| crystal | symmetry | system | theory | remark | result |
|---|---|---|---|---|---|
| Ru(0001), with a quarter layer of O in hcp hollows (2×2) | - | surface O atom (bonded to 3 Ru, and to Al of the adsorbate; 0.1 Å above the adsorbate-free surface's top heavy atom) beside intact adsorbed Al(NMe2)3, coverage 0.99 per nm² | PBEsol ΔSCF on r2SCAN+rVV10 geometries | its lab check passed, but had no case like this | BE(O 1s) relative to the Fermi edge with single-line experimental calibration 531.11 eV |
| diamond cubic silicon | Fd-3m, #227 | Zn_Si–C_Si pair, spin-polarized, total moment 1 μB at charge state -1 and 0 μB at charge state -2 | DD-r2SCAN + one-dimensional multiphonon theory with HSE06 coupling | the carrier changes its orbital on the way; such values missed their lab check badly, and real capture can be far faster | σn (direct multiphonon, 300 K, q = -1) 3.2e-19 cm² |
| aluminum | Fm-3m, #225 | relaxed [111] tensile loading at a fixed hydrostatic pressure of 4 GPa, with the pressurized crystal as the stress and strain reference | DFT-r2SCAN | past the first instability in r2SCAN | enthalpy change ΔH at a tensile strain of 32.5% 357.9 meV/atom |
| rock salt GaN with compensating vacancies on 4.17% of the cation sites and compensating vacancies on 4.17% of the N sites | - | variable-cell relaxation to zero stress, Ga46N46 supercell | r2SCAN+rVV10 | - | a-axis lattice parameter 4.239 angstrom |
| CH3C(O)CHC(CH2)O* + H* formation from acetylacetonate (acac*) on Al/Sc-terminated Al3Sc(111) | - | acac: acetylacetonate | harmonic transition-state theory on rev-vdW-DF2 | this method missed its lab check on barriers | log10 kf(200 °C) in s⁻¹ 5.8; log10 kf(300 °C) in s⁻¹ 7.0; log10 kf(400 °C) in s⁻¹ 7.8; log10 of the reverse rate constant in s⁻¹ at 300 °C, per site at unit coverages 5.6 |
| gas-phase dissociation MoCl2(NCMe)⁺ (rearranged) → MoCl(NCMe) + Cl⁺ | - | NCMe: acetonitrile | ωB97M-V//ωB97X-D3(BJ) | not checked against measurements; a ground state's spin is unsure | energy of dissociation at 0 K 9.80 eV |
| low quartz (silica) | - | Va_Si, charge -1, spin 1/2, about C1 symmetry, nucleus: O with 2 Si at 1.60 to 1.78 Å, part of the defect, 3.0 Å from the atom with the most spin | DFT-HSE06 | this charge is never the stable one | principal component of A(¹⁷O) with the smallest absolute value 0.47 MHz; principal component of A(¹⁷O) with the second-largest magnitude -0.55 MHz; principal component of A(¹⁷O) with the largest absolute value 0.57 MHz; core contribution to the ¹⁷O Fermi contact term 0.01 MHz |
| the gas-phase dissociative electron attachment e⁻ + MoCl4(OtBu) → MoCl3(OtBu)⁻ + Cl | - | - | r2SCAN-D4//ωB97X-D3(BJ) | not checked against measurements | Eth (thermochemical, 0 K) 0.59 eV |
| gas-phase ion-pair formation e⁻ + ZnPh → Zn⁺ + Ph⁻ + e⁻ | - | - | PBE0-D3(BJ)//ωB97X-D3(BJ) | not checked against measurements | Eth (thermochemical, 0 K) 9.44 eV |
| zinc-blende GeSi | F-43m, #216 | La_Ge, chemically ordered cell, net defect charge -1, La relaxes to a quasi-interstitial position next to its vacated site, carrier scattering of phonons omitted | HSE06 (partly with r2SCAN force constants) + T-matrix and Boltzmann transport | the same calculation in r2SCAN missed its lab check on dopants that give free carriers; from a small supercell, whose images affect the defect strongly; the real, disordered material conducts heat much less well; rough, as an atom is too loosely held to be harmonic | defect density required to reduce the lattice thermal conductivity by 10% at 300 K 5.1e+17 per cm³; defect density required to reduce the lattice thermal conductivity by 50% at 300 K 8.9e+18 per cm³ |
| reactant complex of the gas-phase reaction CH3C(O)OH + Si(NH2)4 → NH3 + Si(NH2)3(OC(O)(CH3)) | - | singlet; second reactant: a molecular model of an amino group; surface modeled: silicon nitride | ωB97X-D3(BJ) | - | entropy difference ΔS vs. free reactants (298 K, 1 bar) -148.0 J/(mol K); Hirshfeld group charge Q of the atoms originating from the first reactant -0.09 e |
| gaseous Hf(OMe)4(PH3) | - | name: tetramethoxo(phosphine)hafnium | ωB97X-D3(BJ) | - | widest O–Hf–P angle 170 deg |
| Σ59 (7-13)[11-2] symmetric tilt grain boundary in CsCl-type IrAl | - | - | RPBE | not checked against measurements | grain boundary formation energy 1.366 J/m2 |
| amorphous InGaZnO4 (a-InGaZnO4) | - | O atom (bonded to 2 Ga and 1 Zn; 2.88 Å from the defect) at an O vacancy holding two H (charge 0; as two H on metals; the missing O was bonded to 2 Ga and 1 Zn; nearest metals Ga at 1.7 Å, Ga at 1.9 Å, Zn at 2.0 Å, Zn at 3.8 Å and In at 3.9 Å) | DFT-r2SCAN | such values missed their lab check; a learned potential made the glass | ¹⁷O quadrupole coupling constant (C_Q) 4.84 MHz; quadrupolar asymmetry 0.69 |
| Ru2Al3 | I4/mmm, #139 | migration of the F interstitial, (001) in-plane diffusion, highest-lying saddle configuration, fluorine neighboured by 2 Al | DFT-r2SCAN | - | nearest F–Al separation 1.72 angstrom; distance between the F atom and the closest Al site of the perfect lattice 1.35 angstrom; F jump distance 1.99 angstrom |
| F-doped silicon oxide (SiOF) with 7 at.% F (amorphous Si36F8O68 model) | - | reaction Si-F + H2 → Si-H + HF of one molecule with one Si-F bond, for a single 1.58 Å bond judged typical, the attacked silicon binding fluorine at 1.58 Å and three oxygen atoms at 1.61, 1.61 and 1.61 Å, the leaving fluorine binding 1 Si | rev-vdW-DF2 on r2SCAN+rVV10 geometries | barely checked against measurements; the glass is a bond-switching model; probably about 0.2 eV too low, to judge by coupled cluster on molecules | transition state energy ETS (referenced to the free gas and pristine glass) 2.47 eV; transition-state energy above the molecule's lowest state beside the bond 2.59 eV |
| amorphous oxide of Ga and Zn in the atomic ratio 5:1 | - | O atom (bonded to 3 Ga; 2.93 Å from the defect) at an O vacancy (charge +2; the missing O was bonded to 3 Ga; nearest metals Ga at 2.3 Å, Ga at 2.3 Å, Ga at 2.6 Å, Ga at 2.8 Å and Ga at 3.5 Å) | DFT-r2SCAN | not checked against measurements; a learned potential made the glass; without the cell's charged background, about 0.2 eV higher per unit of positive charge; with the core hole its sign may differ | O 1s binding energy shift without final-state effects, relative to the O average in the defect-free film -0.20 eV; defect-induced initial-state shift in the O 1s binding energy of the same atom -0.17 eV |
| exchange reaction C6H8O7 + [SiO(OH)3]⁻ ⇌ H2O + [Si(C6H6O7)(OH)3]⁻ in aq. solution | - | ligand, in any protonation state: citrate | r2SCAN-D4/SMD//B3LYP-D4 with no outer waters | not checked against measurements, and ωB97M-V/SMD's mean absolute error on binding constants is 8.1 log units | base-10 logarithm of the equilibrium constant at 25 °C 10.9 |
| the gas-phase abstraction GeCl2 + SiH3 → GeCl + SiH3Cl | - | - | PW6B95-D3(BJ)//ωB97X-D3(BJ) | the same calculation in ωB97M-V missed its lab check on activation energies; the saddle lies below the separated products | doublet TS enthalpy relative to isolated reactants (T = 298 K) -46.6 kJ mol⁻¹ |
| a single Ag adatom on bare TiC(100) | - | unreacted with the surface | DFT-PBEsol | the same calculation in r2SCAN+rVV10 missed its lab check | adatom binding energy Eb, free-atom reference (positive = bound) 1.82 eV |
| otherwise clean Si(001)-2×1 | - | reaction H* + H* → H2(g) (recombinative desorption) at the two atoms of one dimer (Si-H and Sn-H), 2.36 nm² cell | rev-vdW-DF2//r2SCAN+rVV10 | not checked against measurements; the surface rearranged as it relaxed | reaction energy including product desorption 0.96 eV; reaction energy to the adsorbed products, before desorption 0.88 eV; desorption energy of the gaseous product 0.08 eV |
| bare Cu(111) | - | reaction HfI4 → HfI3* + I* at a full inhibitor layer of acetylacetone (enol) (bound by Hacac → C5H7O2* + ½ H2; 2.7 per nm²), 1.48 nm² cell | optB88-vdW//r2SCAN+rVV10 | not checked against measurements; the inhibitors move aside, over an unknown barrier | ΔE, separated reactants → adsorbed products -2.92 eV |
| cubic yttrium oxide | Ia-3, #206 | Va_O–Si_Y pair, lowest-energy structure taken separately for each charge | DFT-r2SCAN | not checked against measurements | minimum principal component of the elastic dipole tensor, charge state +1, Fermi level at the valence band maximum (positive for expansion) -11.5 eV; elastic dipole tensor, middle principal component, q = +1, EF at VBM, positive if the defect expands the lattice -7.5 eV; maximum eigenvalue of the elastic dipole tensor Pij for q = +1 and EF = E_VBM (positive = expansive) -6.1 eV |
| Heusler ScPd2In | Fm-3m | r2SCAN structure | HSE06 + Boltzmann transport with a constant mean free path | the same calculation in r2SCAN missed its lab check; the lattice has imaginary phonons at 295 K in one or more functionals | apparent carrier concentration from the magnitude of the mean Hall coefficient at 295 K 6.74 ×10²² cm⁻³; Hall mobility μH at 295 K per nanometer of mean free path 0.937 cm2/V·s |
| the reaction MoO2Br* → MoO2* + Br* on Mo(111) | - | - | RPBE//rev-vdW-DF2 | this method puts whole depositions too far uphill | ΔEr (each adsorbed species calculated separately) -0.15 eV |
| wurtzite AlN with Ca on 8.33% of the cation sites and Hf on 8.33% of the cation sites | - | (0001) film at -1% biaxial strain, one quasi-random Al40Ca4Hf4N48 cell | DFT (LDA) | not checked against measurements | a-axis lattice parameter 3.153 angstrom; lattice parameter c 5.044 angstrom |
| interstitial H in amorphous In-Zn oxide (In:Zn = 5:1) | - | mean over sites | DFT-HSE06 | a learned potential made the glass; not checked against measurements; some of its traps are shallow in r2SCAN, and may ionise in a larger cell | energy of a hydroxyl group with two neighbouring trapped electrons, referenced to the hydride (net charge -1) -0.54 eV |
| SiMe2(NMe2)2 adsorbed on hydroxylated monoclinic HfO2(-111), with 2.3 terminal OH and 2.3 bridging OH per nm² | - | undissociated, 0.76 molecules/nm² | r2SCAN+rVV10 | not checked against measurements | adsorption energy (negative if bound) -1.40 eV |
| bare (110) face of tungsten | - | reaction Ru(PhEt)(Et-chd) → Ru(PhEt)* + Et-chd* (Ru(PhEt)(Et-chd) = (1-ethyl-1,4-cyclohexadiene)(ethylbenzene)ruthenium), 1.13 nm² supercell | RPBE//r2SCAN+rVV10 | r2SCAN+rVV10 missed its lab check on barriers; from a constrained structure, not a true saddle | energy of the transition state with respect to the separated reactants -0.83 eV |
| GeH(GeH3)(OH)-GeH3 + F⁻ reaction in water (Ge-Ge cleavage, Ge cluster model) | - | 1 M etchant, +3 explicit H2O, direct reaction, no adduct formed | ωB97M-V/C-PCM//B3LYP-D4 | this method missed its lab check; ωB97M-V's barriers for Ge and SiGe are far above those from measured etch rates | Gibbs energy of activation at 25 °C taken as the largest increase from the reactants or any preceding minimum 115.1 kJ mol⁻¹; log10 of the Eyring rate constant per bond (s⁻¹) at 25 °C and 1 M etchant -7.4 |
| α-germanium | - | N_Ge, at the measured lattice, charge 0, spin 1/2, about C3v symmetry, nucleus: Ge with 4 Ge at 2.45 to 2.48 Å, 4.21 Å from the atom with the most spin, mean of 3 alike | DD-PBE0 on HSE06 geometries | probably depends on the cell's size; sensitive to the k-mesh; rough, as it's sensitive to the k-mesh; the isotropic part lacks core polarization | ⁷³Ge isotropic HF parameter a -1.35 MHz; b(⁷³Ge) (hyperfine tensor with A∥ = a + 2b) -0.43 MHz |
| the gas-phase dissociation MoF4Cl2⁻ → MoF4Cl + Cl⁻ | - | - | ωB97M-V//ωB97X-D3(BJ) | not checked against measurements | energy of dissociation at 0 K 2.75 eV |